Computed values

SiGe5N8 (Pm), neutral Si-on-Ge antisite (site 5 of 5), 28-atom cell by DFT (r2SCAN) → mean outward shift of the defect site's first shell of neighbours -0.081 Å, largest shift of a host atom 0.087 Å
In₂NP (#156), P_In× defect (next to 3 N and 1 P), supercell size: 36 atoms by DFT (PBEsol) → mean outward shift of the defect site's first shell of neighbours -0.491 Å, largest shift of a host atom 0.562 Å
CdCu₃O₄ (#156), V_O× defect (site 3 of 4), supercell size: 32 atoms by DFT (PBE) → mean outward shift of the defect site's first shell of neighbours 0.377 Å, largest shift of a host atom 0.391 Å
HfZrC2 (R-3m), neutral Zr-on-Hf antisite, under +1% of biaxial strain in the (0001) plane ({111} on the underlying cubic axes), 32-atom cell by DFT (PBE) → mean outward shift of the defect site's first shell of neighbours 0.012 Å, largest shift of a host atom 0.012 Å
silicon dioxide (SiO₂) (#182), V_Si× defect, supercell size: 36 atoms by DFT (PBE) → mean outward shift of the defect site's first shell of neighbours -0.005 Å, largest shift of a host atom 0.224 Å
MoSSe (#187), Se_S× defect, supercell size: 24 atoms by PBE+D3(BJ) → mean outward shift of the defect site's first shell of neighbours 0.026 Å, largest shift of a host atom 0.027 Å
orthorhombic perovskite BTO, V_Ti× defect, supercell size: 30 atoms by DFT (PBEsol) → mean outward shift of the defect site's first shell of neighbours 0.194 Å, largest shift of a host atom 0.302 Å
TaNb₂N₃ (#187), V_Ta× defect, supercell size: 24 atoms by DFT (LDA) → mean outward shift of the defect site's first shell of neighbours 0.086 Å, largest shift of a host atom 0.111 Å
In₃AlGa₂P₆ (#157), In_P× defect (next to 1 Al and 3 In), supercell size: 36 atoms by DFT (r2SCAN) → mean outward shift of the defect site's first shell of neighbours 0.172 Å, largest shift of a host atom 0.352 Å
chalcopyrite lithium indium selenide (#122), V_Se× defect, supercell size: 32 atoms by DFT (PBEsol) → mean outward shift of the defect site's first shell of neighbours -0.018 Å, largest shift of a host atom 0.615 Å
zinc-blende HgSe (F-43m), neutral Hg-on-Se antisite, 32-atom cell by DFT (PBEsol) → mean outward shift of the defect site's first shell of neighbours 0.213 Å, largest shift of a host atom 0.213 Å
Mg₃CdH₅F₃ (#38), V_H× defect (site 2 of 2), supercell size: 24 atoms by DFT (PBEsol) → mean outward shift of the defect site's first shell of neighbours -0.045 Å, largest shift of a host atom 0.173 Å
Co4GeSi3 (R3), neutral Si-on-Co antisite (next to 6 Co, 1 Ge and 6 Si), 32-atom cell by DFT (PBEsol) → mean outward shift of the defect site's first shell of neighbours 0.020 Å, largest shift of a host atom 0.180 Å
Y₃Sc₂AlN₆ (#156), V_Sc× defect (site 2 of 2), supercell size: 36 atoms by DFT (PBE) → mean outward shift of the defect site's first shell of neighbours 0.172 Å, largest shift of a host atom 0.176 Å
Mg₄S₂SeTe (#156), Se_Te× defect, supercell size: 32 atoms by DFT (PBE) → mean outward shift of the defect site's first shell of neighbours -0.146 Å, largest shift of a host atom 0.170 Å
Ti2TaNbAl12 (Pmmm), neutral Al vacancy (site 1 of 6), 32-atom cell by DFT (r2SCAN) → mean outward shift of the defect site's first shell of neighbours -0.024 Å, largest shift of a host atom 0.060 Å